Simulation summary

We ran r²SCAN+rVV10 on ZrNb2C in Cmmm and found that its net magnetization is 0.00 μB per atom.

We ran r2SCAN on LaSb<sub>3</sub>O<sub>9</sub> in Cmcm, no. 63 and found that its net magnetization is 0.00 μB per atom.

We ran r²SCAN+rVV10 on Pb<sub>31</sub>WSe<sub>32</sub> in Fmm2, no. 42 and found that its net magnetization is 0.05 μB per atom.

We ran r²SCAN+rVV10 on In<sub>3</sub>GaSnSb<sub>2</sub>Te in Cm, no. 8 and found that its net magnetization is 0.00 μB per atom.

When Sr32TaV7N32 in P1 is calculated with r2SCAN, the net magnetization is 0.00 μB per atom.

When Sc<sub>4</sub>PtTe in Pnma, no. 62 is calculated with r2SCAN, the net magnetization is 0.00 μB per atom.

When Fe<sub>5</sub>Co<sub>4</sub>Ge in R-3m, no. 166 is calculated with r2SCAN, the net magnetization is 2.00 μB per atom.

We ran HSE06 on Sc<sub>2</sub>GeO<sub>5</sub> in C2/c, no. 15 and found that its net magnetization is 0.00 μB per atom.

When Mn<sub>3</sub>Ga<sub>2</sub>O<sub>8</sub> in C2/m, no. 12 is calculated with r²SCAN+U+rVV10, the net magnetization is 0.00 μB per atom.

When Mg<sub>14</sub>ZnFeSi<sub>8</sub>O<sub>32</sub> in P-1, no. 2 is calculated with r²SCAN+U (remark: the magnetic order is undecided), the net magnetization is 0.07 μB per atom.

When Ge<sub>5</sub>TeSe<sub>4</sub> in C2/m, no. 12 is calculated with r²SCAN+rVV10, the net magnetization is 0.00 μB per atom.

We ran r2SCAN on Mg<sub>2</sub>AlAsN<sub>4</sub> in P1, no. 1 and found that its net magnetization is 0.00 μB per atom.

When Mn<sub>13</sub>Ge<sub>2</sub> in C2/m, no. 12 is calculated with r2SCAN (remark: the magnetic order is undecided), the net magnetization is 0.00 μB per atom.

We ran r²SCAN+rVV10 on CdPbSbAs in Cc and found that its net magnetization is 0.00 μB per atom.

We ran r²SCAN+U on LiMo2O4 in Imma and found that its net magnetization is 0.00 μB per atom.

We ran r²SCAN+rVV10 on Cs<sub>6</sub>K<sub>3</sub>AlSb<sub>4</sub> in P6<sub>3</sub>/mmc, no. 194 and found that its net magnetization is 0.00 μB per atom.